Computed values

Q: What does r²SCAN+rVV10//rev-vdW-DF2 give for Ir(CH2CHCH2)(CO)3(ads) → Ir(CO)3(ads) + CH2CHCH2(ads) on mixed-terminated (Al/Ir) IrAl(110) (remark: this method puts whole depositions too far uphill)?
A: The reaction energy (each species adsorbed separately) is -0.47 eV.

Task: estimate the RPBE//rev-vdW-DF2 result for the Al–Cl scission step Al(CH3CH(CH2)CH3)Cl(a) → Al(CH3CH(CH2)CH3)(a) + Cl(a) on the γ-TiAl(110) slab with Al termination (remark: this method puts whole depositions too far uphill).
Answer: reaction energy (each species adsorbed separately) 0.09 eV

Q: What does r²SCAN+rVV10 give for the reaction Ru(PhEt)(Et-chd·H)* + H2 → Ru(Et-chd·H)(H2)* + PhEt (with the co-reactant's H-H bond parted) on amorphous TiO2 (4.1 OH/nm²) after the reaction O-H* + Ru(PhEt)(Et-chd) → O-Ru(PhEt)(Et-chd·H)* (1.46 nm² cell) (remark: not checked against measurements; one patch of a glass that a learned potential made; the precursor's own reaction is doubtful)?
A: The reaction energy (from the separated reactants to the separated products) is 0.93 eV.

Q: What does RPBE//rev-vdW-DF2 give for the dissociation of adsorbed CpH into adsorbed Cp and H on Mo(111) (remark: not checked against measurements)?
A: The reaction energy (each species adsorbed separately) is -0.80 eV.

Q: What does rev-vdW-DF2 give for CH3C(O)CC(CH3)O(ads) → CH3CCC(CH3)O(ads) + O(ads) on NiAl(110) with mixed Al/Ni termination (remark: not checked against measurements)?
A: The reaction energy (each species adsorbed separately) is -0.26 eV.

Task: estimate the optB88-vdW//rev-vdW-DF2 result for (CH3)3CNH(ads) → CH3C(CH3)NH(ads) + CH3(ads) on mixed-terminated (N/Ti) TiN(100) (remark: not checked against measurements).
Answer: reaction energy (each species adsorbed separately) 0.67 eV

Task: estimate the RPBE//rev-vdW-DF2 result for the reaction SiCl* → Cl* + Si* on Si/Ti-terminated Ti5Si3(0001) (remark: not checked against measurements; the program warned about an electronic state; its magnetic state may differ from rev-vdW-DF2's).
Answer: reaction energy (each species adsorbed separately) -1.27 eV

Task: estimate the RPBE//rev-vdW-DF2 result for CHCHC(ads) → CHC(ads) + CH(ads) on mixed-terminated (Al/Sc) Al3Sc(111) (remark: not checked against measurements).
Answer: reaction energy (each species adsorbed separately) 0.88 eV

Q: What does rev-vdW-DF2//r²SCAN+rVV10 give for the reaction [C2H3O2]* + Hf(NMe2)4 → NMe2* + [C2H3O2]Hf(NMe2)3* (Hf(NMe2)4 = tetrakis(dimethylamido)hafnium) at a full inhibitor layer of acetic acid (bound by AcOH + OH* → C2H3O2* + H2O; 5.6 per nm²) on model native oxide of Cu: Cu2O(100), bridging OH coverage 5.6 per nm² (1.43 nm² cell) (remark: not checked against measurements; in the adsorbed product the ligand only bridges to the surface)?
A: The reaction energy (from the separated reactants to the adsorbed products) is 0.34 eV.

Q: What does RPBE//r²SCAN+rVV10 give for the ligand transfer O* + NbCl5 → O-NbCl4* + Cl*, which hands Cl to a top In atom (originally bonded to 5 O) on clean bixbyite In2O3(111) (1.78 nm² cell) (remark: not checked against measurements; other bonds change too)?
A: The reaction energy (from the separated reactants to the product) is -1.28 eV and the reaction energy (from the separated reactants to the product, at the best site found) is -1.81 eV.

Q: What does r²SCAN+rVV10//rev-vdW-DF2 give for the reaction Ti(N(CH3)2)2Cl2* → Ti(N(CH3)2)Cl2* + N(CH3)2* on Al-terminated Al3Ti(110) (remark: this method puts whole depositions too far uphill)?
A: The reaction energy (each species adsorbed separately) is -0.13 eV.

Task: estimate the HSE06-D3(BJ)//r²SCAN+rVV10 with a CCSD(T) cluster correction result for the etch step H(g) → H (on the site's neighbour Si), with none of the surface's bonds parted (the first reaction of H• near the Si-Si back bond of (*Si)2SiH2; once the site has reacted with 1 H2) on (100) surface of Si0.5Ge0.5 in the 2×1 reconstruction with one H at each end of every dimer (at a site with one Si that starts bonded to Si at 2.35, Si at 2.36, Si at 2.39 and Ge at 2.41 Å, 1.22 nm² cell) (remark: not checked against measurements; one random arrangement of the alloy).
Answer: reaction energy (from the separated reactants to the product) -0.55 eV

Task: estimate the optB88-vdW//rev-vdW-DF2 result for the reaction Cu(acac)* → Cu(CH3C(O)CHC(CH2)O)* + H* on Al-terminated θ-CuAl2(001) (acac: acetylacetonate) (remark: this method puts whole depositions too far uphill; the surface itself rearranges).
Answer: reaction energy (each species adsorbed separately) 0.56 eV

Task: estimate the optB88-vdW//rev-vdW-DF2 result for CH3C(O)O* + O* → CH2C(O)O* + OH* on Rh(211) (remark: not checked against measurements).
Answer: reaction energy (each species adsorbed separately) 0.21 eV

Task: estimate the rev-vdW-DF2//r²SCAN+rVV10 result for the reaction Hf(NMe2)4 → Hf(NMe2)3* + NMe2* (Hf(NMe2)4 = tetrakis(dimethylamido)hafnium) on bare Pt(111) (1.07 nm² cell) (remark: not checked against measurements; its electronic state is in doubt).
Answer: reaction energy (from the separated reactants to the adsorbed products, with the surface annealed) -2.98 eV

Task: estimate the ωB97M-V//r²SCAN+rVV10 result for the reaction [C3H4F3S]* + MoO2Cl2 → Cl* + [C3H4F3S]MoO2Cl at a full inhibitor layer of CF3C2H4SH (bound by CF3C2H4SH + OH* → C3H4SF3* + H2O; 2.7 per nm²) on amorphous Al2O3 with 7.2 OH/nm² (1.11 nm² cell) (remark: not checked against measurements; one patch of a glass that a learned potential made; the slab has a lower form).
Answer: reaction energy (from the separated reactants to the separated products) 0.08 eV

Q: What does rev-vdW-DF2 give for the NO(a) → N(a) + O(a) dissociation step on the W(110) facet (remark: not checked against measurements)?
A: The reaction energy (each species adsorbed separately) is -3.39 eV.

Task: estimate the optB88-vdW//rev-vdW-DF2 result for SiH3OCH(CH2N(CH3)2)(CH3)* → dmap* + SiH3* on Ni(111) (dmap: 1-dimethylamino-2-propoxide) (remark: not checked against measurements).
Answer: reaction energy (each species adsorbed separately) -1.39 eV

Q: What does ωB97M-V//r²SCAN+rVV10 give for the reaction Mo(CO)6 → Mo(CO)5* + CO at a full inhibitor layer of HCOOH (bound by HCOOH + OH* → CHO2* + H2O; 4.1 per nm²) on amorphous SiO2 with 4.1 OH/nm² (1.45 nm² cell) (remark: not checked against measurements; one patch of a glass that a learned potential made; the slab has a lower form)?
A: The reaction energy (from the separated reactants to the adsorbed products) is 0.38 eV.

Q: What does rev-vdW-DF2 give for the reaction Al(acac)(CH3)* → Al(acac)* + CH3* on Ru(0001) (acac: acetylacetonate) (remark: this method puts whole depositions too far uphill)?
A: The reaction energy (each species adsorbed separately) is 0.16 eV.

Q: What does rev-vdW-DF2//r²SCAN+rVV10 give for the reaction HexSH → C6H13S* + H* (by S-H scission, opening one of the surface's Si-N bonds; HexSH = hexanethiol) on a-Si3N4 with 4.3 NH2/nm² and 4.3 NH/nm² (1.16 nm² cell) (remark: not checked against measurements; its edge-sharing tetrahedra may be unusually reactive; one patch of a glass that a learned potential made; the slab has a lower form)?
A: The reaction energy (from the separated reactants to the adsorbed products) is -0.81 eV.

Task: estimate the rev-vdW-DF2//r²SCAN+rVV10 result for the reaction HfCp(NMe2)3 → C11H22HfN3* + H* (by C-H scission; HfCp(NMe2)3 = (cyclopentadienyl)tris(dimethylamido)hafnium) at a full inhibitor layer of benzotriazole (bound by benzotriazole → C6H4N3* + ½ H2; 4.7 per nm²), less one molecule per cell, on pristine Cu(111) (1.48 nm² cell) (remark: not checked against measurements; a product has no bond to the surface, and might desorb; the inhibitors move aside, over an unknown barrier).
Answer: reaction energy (from the separated reactants to the adsorbed products) -0.01 eV

Q: What does RPBE//rev-vdW-DF2 give for the reaction Co(Me-amd)* + H* → Co* + HMe-amd* on Co/Si-terminated CoSi(100) (HMe-amd: N,N'-dimethylacetamidine, Me-amd: N,N'-dimethylacetamidinate) (remark: this method puts whole depositions too far uphill)?
A: The reaction energy (each species adsorbed separately) is 0.87 eV.

Q: What does r²SCAN on r²SCAN+rVV10 geometries give for the reaction Si-H + H2 → Si-H + H2 of one molecule with one Si-H bond in hydrogenated amorphous silicon nitride (SiN:H) with 20% H (modelled as Si44N62H26) (at one 1.45 Å bond picked as typical, with the attacked Si bonded to 1 H and 3 N, and the leaving H to 1 Si) (remark: the same calculation in r2SCAN+rVV10 missed its lab check on reaction energies; the glass is a bond-switching model; an exchange, so it measures only a rearrangement of the glass)?
A: The reaction energy (from the free gas and the empty glass, with the by-product removed to the gas, negative if favourable) is 0.00 eV.

Q: What does r²SCAN+rVV10//rev-vdW-DF2 give for RuH* + * → Ru* + H* on Al-terminated RuAl(100), with * a surface site (remark: this method puts whole depositions too far uphill)?
A: The reaction energy (each species adsorbed separately) is 0.49 eV.

Q: What does rev-vdW-DF2 give for the reaction SiHI3* → SiI3* + H* on Ni-terminated δ-Ni2Si(100) (axes b < a < c) (remark: not checked against measurements)?
A: The reaction energy (each species adsorbed separately) is -0.66 eV.

Q: What does optB88-vdW//rev-vdW-DF2 give for the reaction SiClI* → SiCl* + I* on Si-terminated C49-TiSi2(021) (axes a < c < b) (remark: not checked against measurements)?
A: The reaction energy (each species adsorbed separately) is -0.73 eV.

Task: estimate the r²SCAN+rVV10 result for the reaction AsH2* + H* → AsH* + H2(g) (elimination from an adsorbed fragment; the group's H leaves with the other site's H) at two neighbouring rebonded atoms at a step's foot (Si-AsH2 and Si-H) on otherwise H-passivated Si(001)-2×1 surface with rebonded SB steps (4.73 nm² cell) (remark: not checked against measurements; its electronic state is in doubt; the path's product lies well above the lowest).
Answer: reaction energy (to the separated products) 2.03 eV and desorption energy of the gaseous product 0.04 eV

Task: estimate the r²SCAN+rVV10//rev-vdW-DF2 result for the reaction SiCl* + H* → HCl* + Si* on Si-terminated tetragonal MoSi2(112) precovered with 14.5 O per nm² (1.24 nm² cell) (remark: not checked against measurements; the surface itself rearranges; the layer rearranges into a higher form than its reference, and a lower one may exist; the layer has a lower arrangement that the search missed; may include a further rebuilding of the surface).
Answer: reaction energy (each species adsorbed separately) 2.57 eV

Task: estimate the rev-vdW-DF2 result for the reaction Al(CH3)2(Cp)* → Al(CH3)2* + (Cp)* on Al/Co-terminated CoAl(110) (remark: this method puts whole depositions too far uphill).
Answer: reaction energy (each species adsorbed separately) -0.57 eV

Q: What does optB88-vdW//rev-vdW-DF2 give for the reaction Al(Me-amd)(CH3)* → Al(Me-amd)* + CH3* on Co(0001) (Me-amd: N,N'-dimethylacetamidinate) (remark: this method puts whole depositions too far uphill)?
A: The reaction energy (each species adsorbed separately) is 0.03 eV.

Q: What does rev-vdW-DF2//r²SCAN+rVV10 give for the reaction MoCl5 → MoCl4* + Cl* at a full inhibitor layer of butylphosphonic acid (bound by BuPO3H2 + OH* → PC4H10O3* + H2O; 3.3 per nm²) on amorphous HfO2 with 6.7 OH/nm² (1.19 nm² cell) (remark: not checked against measurements; one patch of a glass that a learned potential made)?
A: The reaction energy (from the separated reactants to the adsorbed products) is -0.01 eV.